compound  method  remark  result
a-HfSiO4–Al3Ca interface  r²SCAN with HSE06 band edges  a learned potential made the glass; doubtful  p-type Schottky barrier 5.20 eV
YZn(110) on CaO(100)  r²SCAN+rVV10  -  minimum distance across the interface d_min 2.40 Å; interface dipole (ID) 2.93 eV
SrGd2O4(001) on SnO2(110)  r²SCAN+rVV10  -  work of separation (WoS) 1.15 J/m²; minimum distance across the interface d_min 2.04 Å; interface dipole (ID) -0.623 eV
AlTaO4(010) deposited on SnO2(110)  r²SCAN+rVV10 with HSE06 band edges  -  band offset VBM(film) − VBM(substrate) 1.87 eV; band offset CBM(film) − CBM(substrate) 4.00 eV
GaSe on GeH  r²SCAN+rVV10 with HSE06 band edges  -  band offset CBM(top layer) − CBM(bottom layer) -0.190 eV
WO3(001) deposited on SrWO4(001)  r²SCAN+rVV10 with HSE06 band edges  -  band offset VBM(film) − VBM(substrate) 0.275 eV; band offset CBM(film) − CBM(substrate) -4.01 eV
Li2O(111) on hexagonal GaN(0001)B, fit 2  r²SCAN+rVV10  -  work of separation (WoS) 1.86 J/m²; minimum distance across the interface d_min 1.81 Å; interface dipole (ID) -1.22 eV
Ti3C2Cl2/ML SnS  r²SCAN+rVV10  -  work per unit area to rigidly separate the interface 0.257 J/m²; interface distance d 3.38 Å; work function Φ of the contact 4.54 eV; VL shift on addition of the two-dimensional layer 0.0348 eV